{"compound": "the reaction C2H5* → CH3CH* + H* on Al/Ru-terminated RuAl(110)", "method": "RPBE//rev-vdW-DF2", "forward barrier Ea,fwd, referenced to the adsorbed reactant [eV]": 0.25}
{"compound": "monoclinic Ga2O3", "system": "V_Ga-S_O complex, on the Ga site with 4 O neighbours at a mean 1.84 Å and the O site with 3 Ga neighbours at a mean 1.91 Å, net spin 0 μB at charge -1 and 1 μB at charge -2, in a metastable form at charge -1", "method": "HISS", "remark": "the same atoms are lower as another defect; one charge is never the lowest (negative U)", "ΔQ in the one-dimensional configuration coordinate diagram (-1/-2) [amu^½ Å]": 5.47, "max. atomic displacement, -1/-2 [Å]": 0.81}
{"compound": "gaseous MoF4(NH2)", "system": "name: amidotetrafluoromolybdenum", "method": "G0W0@ωB97X-D3(BJ)//ωB97X-D3(BJ)", "remark": "not checked against measurements", "binding energy of the occupied level numbered 7 from the HOMO, degenerate sets counted once [eV]": 15.7, "binding energy of the occupied level numbered 8 from the HOMO, degenerate sets counted once [eV]": 16.2, "binding energy of the occupied level numbered 9 from the HOMO, degenerate sets counted once [eV]": 17.0, "binding energy of the occupied level numbered 10 from the HOMO, degenerate sets counted once [eV]": 17.7, "binding energy of the occupied level numbered 11 from the HOMO, degenerate sets counted once [eV]": 18.7, "binding energy of the occupied level numbered 12 from the HOMO, degenerate sets counted once [eV]": 28.0}
{"compound": "amorphous ternary oxide containing indium and zinc in a mole ratio of 2 to 1", "system": "O atom (bonded to 2 In and 2 Zn; 3.39 Å from the defect) at interstitial H (charge +1; as a hydroxyl; nearest metals In at 2.6 Å, In at 2.7 Å, In at 3.0 Å, In at 3.1 Å and In at 3.1 Å)", "method": "r2SCAN", "remark": "not checked against measurements; a learned potential made the glass; includes a lasting rearrangement of the glass; without the cell's charged background, about 0.2 eV higher per unit of positive charge; with the core hole its sign may differ", "initial-state O 1s core-level binding energy shift relative to the O average in the defect-free film [eV]": 0.27, "O 1s binding energy shift without final-state effects, relative to the same atom in the absence of the defect [eV]": 0.16}
{"compound": "polar o-phase HfO2 (Pca21, No. 29) with anion-site fractions of 1.56% N and 1.56% F", "system": "stress-free, Hf32O62NF cell, uniform polarization reversal with oxygen crossing the cation planes, through Pbcm", "method": "HSE06 on r2SCAN+rVV10 geometries", "remark": "not checked against measurements", "ferroelectric switching barrier [meV per formula unit]": 191.9}
{"compound": "amorphous ternary oxide containing indium and zinc in a mole ratio of 1 to 5", "system": "O atom (bonded to 2 In and 2 Zn; 3.48 Å from the defect) at interstitial H (charge -1; as H on metal; nearest metals Zn at 1.7 Å, Zn at 1.7 Å, Zn at 2.1 Å, Zn at 2.6 Å and In at 3.1 Å)", "method": "r2SCAN", "remark": "such values missed their lab check; a learned potential made the glass; usually not the lowest form at this charge", "oxygen-17 quadrupolar coupling C_Q [MHz]": 2.70, "asymmetry parameter of the nuclear quadrupole interaction": 0.52}
{"compound": "pre-reaction complex of the gas-phase insertion BCl3 + SiHCl → BCl2SiHCl2", "system": "singlet", "method": "ωB97X-D3(BJ)", "entropy relative to the separated reactants at 298 K and 1 bar [J/(mol K)]": -155.5, "length of the additional B-H bond between the two reactants [Å]": 1.30, "MBO of the extra B–H bond between the two reactants": 0.53, "sum of Hirshfeld charges on the atoms of the first reactant [e]": -0.11}
{"compound": "amorphous ternary oxide containing indium and gallium in a mole ratio of 1 to 2", "system": "O atom (bonded to 2 In and 2 Ga; 3.45 Å from the defect) at an O vacancy holding two H (charge 0; as two H on metals; the missing O was bonded to 3 Ga; nearest metals Ga at 1.9 Å, Ga at 2.3 Å, Ga at 2.7 Å, Ga at 3.0 Å and Ga at 3.3 Å)", "method": "HSE06 on r2SCAN geometries", "remark": "such values missed their lab check; a learned potential made the glass; includes a lasting rearrangement of the glass", "oxygen-17 quadrupolar coupling C_Q [MHz]": 2.51}
{"compound": "Sc/H co-substituted polar orthorhombic ZrO2, Sc at 6.25% of the cation sublattice and H at 3.12% of the anion sublattice", "system": "stress-free, one quasi-random Zr30Sc2O62H2 cell, lowest unconstrained path found for polarization reversal in 32 formula units", "method": "LDA", "remark": "not checked against measurements; its saddle is one of uniform reversal", "ferroelectric switching barrier [meV per formula unit]": 35.1}
{"compound": "Cl-modified Cu(100) (3.9 Cl nm⁻² added to the bare surface)", "system": "recoil ejection of Cu from the surface, kick along the outward normal to the Cu atom, which has 8 Cu-Cu and 1 Cu-Cl bonds to the surface and lies 1.69 Å below the highest atom, 1.01 nm² cell at 0 K, one trajectory after a recoil of 5.417 eV", "method": "r2SCAN molecular dynamics", "peak restoring force on Cu [eV/Å]": 2.16, "vertical distance risen by Cu at the point of strongest force [Å]": 1.01, "off-normal flight angle at the point of Cu escape [°]": 35, "tangential kinetic energy of the copper atom as it breaks free of the surface [eV]": 0.12, "instantaneous kinetic energy of the substrate atoms as the Cu breaks clear [eV]": 0.42, "maximum atomic displacement in the slab as the Cu atom clears the surface [Å]": 0.49}
{"compound": "molybdenum phosphide MoP", "space_group": "P-6m2", "system": "solute Nb atoms, rich limits set by the pure elements or spontaneous vacancies, ignoring other compounds", "method": "RPBE on r2SCAN geometries", "remark": "not checked against measurements", "Mo-rich equilibrium activation enthalpy of interstitial diffusion, with its most stable site as the zero of energy [eV]": 8.23, "P-rich equilibrium activation enthalpy of interstitial diffusion, with its most stable site as the zero of energy [eV]": 9.49}
{"compound": "tungsten carbide WC", "space_group": "P-6m2", "system": "freestanding 1.28 nm (0001) film, 9 atomic layers, both faces W-terminated, with 6.8 H atoms/nm² adsorbed in an ordered layer on the top face, 300 K, current along [11-20]", "method": "r2SCAN", "remark": "not checked against measurements", "ballistic electrical conductance per unit transverse length [G₀/nm]": 6.05, "ballistic conductance per unit area [×10¹⁵ S/m²]": 0.367, "conductance per unit cross section relative to bulk in the ballistic limit": 1.39, "(σ/τ)/(σ/τ)_bulk at equal constant τ": 1.14, "ballistic conductance relative to the clean film along the same crystal direction": 0.930}
{"compound": "Ru", "space_group": "P6_3/mmc", "system": "bound vacancy–sulfur pair, S next to 9 Ru", "method": "RPBE on rescaled r2SCAN geometries", "remark": "not checked against measurements; the small cell strains the interstitial, raising its energy", "binding energy of interstitial sulfur to the vacancy excluding ZPE (positive for attraction) [eV]": 4.57, "energy released when the vacancy captures an interstitial S atom (positive if exothermic, with r²SCAN zero-point correction) [eV]": 4.63}
{"compound": "tantalum silicide TaSi2", "space_group": "P6_222", "system": "freestanding 0.22 nm (0001) film, 1 atomic layer", "method": "r2SCAN", "remark": "the relaxation wasn't fully converged; magnetic here, unlike the bulk, perhaps spuriously; the density wasn't fully converged", "maximum magnetic moment per atomic site [Bohr magnetons]": 0.80, "minimum atomic magnetic moment m_min (negative when opposite to the largest moment) [Bohr magnetons]": -0.02, "sum of local magnetic moments per 3-atom cell [Bohr magnetons]": 0.76}
{"compound": "titanium silicide TiSi2", "space_group": "Cmcm", "system": "Cl interstitial migration, on the way Cl takes a site of Si and pushes that atom out, in the fastest direction, along [001], under 1 bar each of HCl and H2, as if the solution stayed dilute and no compound formed", "method": "r2SCAN + harmonic transition-state theory", "remark": "not checked against measurements; one hop wasn't confirmed by a DFT saddle, so a barrier may be higher; reaching this path from the most stable site may cost more", "common logarithm of the permeability coefficient in atoms per metre per second at 100 °C": -89.2, "common logarithm of the permeability coefficient in atoms per metre per second at 400 °C": -41.7, "common logarithm of the permeability coefficient in atoms per metre per second at 800 °C": -19.6}
{"compound": "bare In0.5Ga0.5As(110)", "system": "Cl atom (in Cl3Si; bonded to Si; one of 3 alike) of reacted SiCl4 (split into Cl3Si (on As) and Cl (on Ga)), coverage 0.69 per nm²", "method": "HSE06 ΔSCF on r2SCAN+rVV10 geometries", "remark": "its lab check passed, but had no case like this; the alloy is an ordered stand-in; other products may be lower", "Cl 2p3/2 core ionization energy (relative to the vacuum level of the surface with no adsorbate, calibrated using one experimental peak) [eV]": 204.88}
{"compound": "bare silver (111) substrate", "system": "band of the rock of CH3 bonded to N (the highest in wavenumber of 3 such; one mode per cell) at the reacting site after the step SiMe3(NMe2) → SiMe3* + NMe2*, 1.2 nm² cell", "method": "r2SCAN+rVV10", "remark": "such values missed their lab check in r2SCAN+rVV10; the product may have lower forms", "ω_harm [cm⁻¹]": 1206, "harmonic freq. (deuterated, H → D) [cm⁻¹]": 1049}
{"compound": "amorphous ternary oxide containing gallium and zinc in a mole ratio of 1 to 2", "system": "Ga atom (bonded to 4 O; 3.52 Å from the defect) at an O vacancy (charge +2; the missing O was bonded to 1 Ga and 3 Zn; nearest metals Zn at 2.3 Å, Zn at 2.4 Å, Zn at 2.7 Å, Ga at 3.0 Å and Ga at 3.5 Å)", "method": "HSE06 on r2SCAN geometries", "remark": "such values missed their lab check; a learned potential made the glass", "quadrupole interaction constant C_Q of the ⁷¹Ga nucleus [MHz]": 18.9}
{"compound": "ZnF2(110)", "system": "reaction Zn(tfac)2* → Zn vacancy + Zn(tfac)2(g) (tfac = trifluoroacetylacetonate) at a top Zn atom (originally bonded to 5 F), 1.65 nm² cell", "method": "ωB97M-V//r2SCAN+rVV10", "remark": "not checked against measurements; a state may be metastable", "energy cost of releasing the etch product from the surface into the gas phase [eV]": 2.95}
{"compound": "SiH2CH3 on the Si-terminated IrSi(011) surface (axes b < a < c) with a precoverage of 5.1 F per nm²", "system": "1.57 nm² cell", "method": "rev-vdW-DF2", "shortest Si–Ir bond length between adsorbate and surface [Å]": 2.38, "shortest H–Ir bond length between adsorbate and surface [Å]": 1.69, "carbon–hydrogen bond length in the adsorbate [Å]": 1.10, "carbon–silicon bond length in the adsorbate [Å]": 1.86, "longest Si–H bond in the adsorbed species [Å]": 1.83}
{"compound": "Mo3Al", "space_group": "Pm-3n", "system": "Mn migration by the vacancy mechanism, on Mo's site, paired with a vacancy of Mo, rich limits set by the pure elements or spontaneous vacancies, ignoring other compounds", "method": "optB86b-vdW on r2SCAN geometries", "remark": "the same calculation in r2SCAN missed its lab check; an upper bound; diffusion in real samples may be far faster", "diffusion activation energy at the equilibrium vacancy concentration under Mo-rich conditions [eV]": 6.05, "diffusion activation energy at the equilibrium vacancy concentration under Al-rich conditions [eV]": 5.75}
{"compound": "intermetallic Al3Ni", "space_group": "Pnma", "system": "V_Al-C_i complex, vacancy on the 4c Al site", "method": "r2SCAN", "point-defect relaxation volume from a 192-site supercell calculation [Å3]": -0.6, "nearest defect atom–Ni distance [Å]": 1.95, "separation between the C defect and the vacancy center [Å]": 1.66, "Q_Bader(C), defect atom [e]": -2.45}
{"compound": "diamond-cubic Ge", "system": "H_i-Sn_Ge complex, at the measured lattice, charge 0, spin 1/2, about C3v symmetry, nucleus: Ge with 1 H at 1.64 Å, 3 Ge at 2.45 Å and 1 Sn at 2.84 Å, 2.84 Å from the atom with the most spin", "method": "HSE06", "remark": "this charge is never the stable one; sensitive to the k-mesh; rough, as it's sensitive to the k-mesh; the isotropic part lacks core polarization", "⁷³Ge isotropic HF parameter a [MHz]": 11.3, "⁷³Ge axial hyperfine parameter b (defined by A∥ = a + 2b) [MHz]": 1.30}
{"compound": "Re-doped InGaZnO4 (R3m, 11.1% of Zn sites substituted, 1.4×10²¹ cm⁻³)", "system": "crystal with Ga and Zn in separate layers, periodic array of neutral dopants, at the undoped r2SCAN lattice, site symmetry 1, no spin-orbit coupling", "method": "r2SCAN", "remark": "not checked against measurements; another form is close in energy, and other methods may prefer it", "Fermi-surface band velocity as a fraction of the undoped band's, corrected for folding by the dopant superlattice": 0.94, "unfolded-band spectral weight at kF [%]": 91, "Re-projected weight of the band at EF [%]": 4.7, "fraction of the band on the replaced host atom prior to doping, at the Fermi surface [%]": 0.8}
{"compound": "non-crystalline HfO2 layer over a non-crystalline InGaZn4O7 underlayer", "system": "O atom (bonded to 1 Zn at 1.93 Å and 2 Hf at 2.00 to 2.16 Å; 3.5 Å from the defect's centre; 1.2 Å into the amorphous HfO2 from the interface) at an O vacancy (charge +2; 2.0 Å into the amorphous InGaZn4O7 from the interface) in a stack", "method": "r2SCAN ΔSCF on HSE06 geometries", "remark": "atoms' shifts narrowly missed their lab check; one small model of the interface; includes a wider rearrangement of the stack; atoms move off their sites", "O 1s core-level shift relative to the same atom in the defect-free structure [eV]": 1.19}
{"compound": "w-AlN", "system": "Mg_Al-C_N complex, charge +1, spin 1/2, about C1 symmetry, nucleus: Al with 3 N at 1.86 to 1.88 Å and 1 C at 1.93 Å, 1.93 Å from the atom with the most spin", "method": "r2SCAN on HSE06 geometries", "remark": "this charge is never the stable one", "²⁷Al CQ [MHz]": 5.28, "Voronoi spin population of the atom [electrons]": 0.004}
{"compound": "intermetallic RuTi", "space_group": "Pm-3m", "system": "Sb diffusion via vacancies, on Ru's site, paired with a vacancy of Ru", "method": "optB86b-vdW on r2SCAN geometries", "remark": "not checked against measurements; a structure wasn't relaxed in its final electronic state", "Eb(solute–vacancy), with Eb > 0 for attraction [eV]": 0.25}
{"compound": "Al2O3/Ge(001) stack", "system": "added N atom (bonded to 3 Ge at 1.92 Å; 1.2 Å into the Ge from the interface) at a Ge dangling bond (backed by three Ge) with N in place of the Ge (charge 0; 1.2 Å into the Ge from the interface) in a stack", "method": "HSE06", "remark": "one small model of the interface", "IAO-derived net atomic charge q(N) in the ground state [e]": -0.83}
{"compound": "4H-SiC", "space_group": "P6_3mc", "system": "defect pair of the C vacancy and a vanadium dopant on a Si site, 4H polytype, charge +2, spin 1/2, on the hexagonal site of C and the quasi-cubic site of Si, about Cs symmetry, nucleus: V with 3 C at 1.93 to 2.06 Å, part of the defect and with the most spin", "method": "HSE06", "remark": "not checked against measurements", "CQ(⁵¹V) [MHz]": 5.34, "nuclear quadrupole coupling asymmetry η": 0.07}
{"compound": "cleavage of the Sn–O bond by aqueous HF2⁻ in the Sn(OH)-OSnOH cluster model of SnO", "system": "3 further explicit waters, etchant at 1 mol/L, a path on which the metal first binds the new group", "method": "ωB97M-V/C-PCM//B3LYP-D4", "remark": "this method missed its lab check; includes the metal's uptake of water; the metal may hold too few waters; forms with a further bridge, which can be much lower, were left out", "ΔG of the reactant complex vs. separated reactants (25 °C) [kJ/mol]": -83.1, "G_rel of the Sn–F bond-forming, H-transfer transition state TS1 (25 °C, zero at separated reactants) [kJ/mol]": -82.3, "ΔG(INT1) at 25 °C relative to separated reactants (scissile bond intact, incoming non-water ligand coordinated to the metal) [kJ/mol]": -98.4, "Gibbs energy of the second transition state relative to the separated reactants, Sn–F forms and Sn–O breaks, 25 °C [kJ/mol]": -88.0, "G_rel of intermediate 2 after coordination of a new non-water ligand to the metal and before bond cleavage (25 °C, reference: separated reactants) [kJ/mol]": -134.9, "ΔG(separated reactants → product complex) at 25 °C [kJ/mol]": -109.8}
{"compound": "hafnon (HfSiO4)", "system": "F_O-Al_Si complex, charge -1, spin 1/2, about Cs symmetry, nucleus: Hf with 7 O at 2.14 to 2.32 Å and 1 F at 2.23 Å, with the most spin", "method": "HSE06", "remark": "hardly checked against measurements for such a metal; this charge is never the stable one; the orbital term is left out, and may be large; the isotropic part lacks core polarization", "smallest-magnitude principal value of the ¹⁷⁷Hf hyperfine tensor [MHz]": -124, "intermediate-magnitude principal value of the ¹⁷⁷Hf hyperfine tensor [MHz]": -125, "principal component of A(¹⁷⁷Hf) with the largest absolute value [MHz]": -185}
{"compound": "O interstitial near the interfaces of a HfO2/SiO2/Si(001) gate stack", "system": "0.6 Å into the Si from interface 1, the upper (001) face of Si against SiO2, bonded to 2 Si at charge 0, bonded to 2 Si at charge -2", "method": "TASK", "remark": "one site in one model; one charge is only metastable; its rebonding leaves an atom further out short of a bond; not converged with the cell's size; its depth differs with its charge; the same calculation in HSE06 missed its lab check", "trap energy ET − EV for the -1/-2 transition, referenced to the Si valence band [eV]": 1.10}